Calculated properties

1. CdCa2Sb2 (100) surface (space group Cmc2_1, No. 36), 9.2 Å thick: hybrid DFT (HSE06) mean NN distance 2.930 Å, distance between the top and bottom atomic planes of the slab 7.545 Å, minimum distance between any two atoms 2.780 Å
2. wurtzite-derived Mg2SbN3 (100) surface (space group Cmc2_1, No. 36), 10.3 Å thick: hybrid DFT (HSE06) calculated minimum vertical band gap 2.745 eV
3. ScAg2Sb (space group P4/mmm), neutral Sb-on-Sc antisite, 32-atom cell, from the pure elements: DFT-PBEsol ΔE_f 3.3 eV
4. CuRh5 (110) surface (space group P4/mmm, No. 123), 7.6 Å thick: hybrid DFT (HSE06) calculated VBM–CBM gap 0.0 eV
5. FePt4Ni4 (space group I4/mmm), (100) surface, 7.8 Å film: hybrid DFT (HSE06) (remark: doubtful: the cells may be in different spin or electronic states, so their differences needn't come from the stated change) magnetic moment 1.0 μ_B/atom
6. Al5Co2Hf (100) surface (space group I4/mmm, No. 139), 7.9 Å thick: DFT (r2SCAN) density of states N(E) averaged over approximately E_F ± 0.2 eV 0.683 states/eV per atom
7. Al2GaIn2As5 (space group Imm2, No. 44), neutral Al-on-In antisite defect (site 1 of 2), 30-atom supercell: hybrid DFT (HSE06) calculated largest eigenvalue gap in the neighborhood of the Fermi level 1.406 eV, calculated ε(lowest unoccupied) − ε(highest occupied) 1.406 eV
8. Pb4SSe2Te (space group R3m, No. 160): PET-OMat-S (machine-learned potential) mean atomic volume 31 Å³ per atom
9. RhNaSe2 (11-20) surface (space group R-3m, No. 166), 5.7 Å thick: hybrid DFT (HSE06) calculated VBM–CBM gap 0.0 eV
10. CoTiGe (100) surface (space group Pnma, No. 62), 6.1 Å thick: hybrid DFT (HSE06) (remark: doubtful: it includes the strain energy of another functional's geometry) specific surface energy 2.3 J/m^2
11. Ga2Zn2LaCa2 (11-20) surface (space group R-3m, No. 166), 6.6 Å thick: hybrid DFT (HSE06) calculated VBM–CBM gap 0.0 eV
12. SnInZr (001) surface (space group Cmcm, No. 63), 4.2 Å thick: r2SCAN+SOC (remark: doubtful) density of states N(E) averaged over approximately E_F ± 0.2 eV 0.337 states/eV per atom
13. V2Nb2C3 (space group C2/m, No. 12), vanadium-site Cr, dopant: Cr, 10%: DFT (r2SCAN) density of states N(E) averaged over approximately E_F ± 0.4 eV 0.485 states/eV per atom
14. Ga3Pt4Sr2As (space group C222, No. 21), Pt-site Ni (site 1 of 3), site fraction 1/12: r2SCAN+rVV10 (remark: doubtful: it includes the strain energy of another functional's geometry) substitutional energy 1.2 eV
15. ZnCaBaSe3 (space group Cmcm, No. 63), neutral missing Ca atom, 36-site supercell, all Δμ = 0 relative to the elemental phases: SevenNet-l3i5+D3(BJ) (machine-learned potential) ΔE_f 5.5 eV
16. Zr3TaC2N2 (space group R-3m): hybrid DFT (HSE06) density of states N(E) averaged over approximately E_F ± 0.4 eV 0.258 states/eV per atom
17. trigonal K2GeF6: HSE06@PBE calculated largest eigenvalue gap in the neighborhood of the Fermi level 8.542 eV, calculated ε(lowest unoccupied) − ε(highest occupied) 8.542 eV
18. Mo5Nb4Ta (space group P4/mmm, No. 123), neutral Ta-on-Mo antisite defect (site 3 of 3), 40-atom supercell: DFT (r2SCAN) density of states N(E) averaged over approximately E_F ± 0.4 eV 0.737 states/eV per atom
19. corundum-type V2O3 (space group R-3c), (11-20) surface, 7.2 Å film: hybrid DFT (HSE06) (remark: doubtful: it includes the strain energy of another functional's geometry) specific surface energy 1.6 J/m^2
20. FeB2O4 (space group C2/c, No. 15), neutral B-on-Fe antisite defect, 28-site supercell, all Δμ = 0 relative to the elemental phases: hybrid DFT (HSE06) (remark: not the ground state; doubtful: two programs disagree under PBEsol) ΔE_f 4.0 eV
21. Si5C7 (space group Pm, No. 6), neutral missing Si atom (site 4 of 5), Si-rich limit, 24-atom supercell: MACE-MPA-0 (machine-learned potential) ΔE_f 2.3 eV
22. NbCu2KSe4 (space group Pm, No. 6), Cu-site Cd (site 2 of 2), site fraction 1/8: r2SCAN+rVV10 substitutional energy 1.1 eV
23. Ruddlesden–Popper Ti2Sr3O7, O-site P (site 1 of 3), site fraction 1/28: hybrid DFT (HSE06) a-axis length 3.913 Å, c-axis lattice parameter 20.81 Å, mean dopant–neighbour distance over the 2 closest atoms 2.343 Å, change in average atomic volume 3.654 %
24. Rh4Mg8Ca (space group C2/m, No. 12), neutral interstitial Rh, 26-atom supercell: DFT (r2SCAN) density of states N(E) averaged over approximately E_F ± 0.4 eV 0.490 states/eV per atom
25. InGaAlN3 (space group Imm2): SevenNet-l3i5+D3(BJ) (machine-learned potential) mean atomic volume 12 Å³ per atom
26. Al2Se3 (space group P3m1, No. 156), free-standing 2D crystal, 1L: rVV10 cleaving energy 0.4 J/m^2
27. Sc5Si2Te2, (001) film, about 11 Å thick (on the ordered crystal's own axes), with Ga for the outermost Sc: DFT-PBEsol vacuum work function 4.2 eV
28. BaSbSe2F (space group P2_1/c, No. 14), Ba-site Na, site fraction 1/8: r2SCAN+D4 calculated largest eigenvalue gap in the neighborhood of the Fermi level 1.378 eV, calculated ε(lowest unoccupied) − ε(highest occupied) 0.000 eV
29. NbV2TiO8 (space group Cmm2, No. 35), Nb-site W, site fraction 1/4: hybrid DFT (HSE06) density of states N(E) averaged over approximately E_F ± 0.4 eV 0.000 states/eV per atom, net μ_spin per cell 13 Bohr magnetons, largest single-site spin moment (m_max) 1.629 Bohr magnetons
30. CdPbS2 (space group C2/m): DFT-PBEsol E_f -0.5 eV per atom
31. PbCa2I6 (space group P-31m, No. 162), free-standing 2D crystal, 1L: DFT (r2SCAN) E_vac − E_CBM 2.8 eV
32. InCu2Ni (space group P4/mmm, No. 123), neutral Ni-on-Cu antisite defect, 32-site supercell, all Δμ = 0 relative to the elemental phases: DFT (r2SCAN) ΔE_f -0.1 eV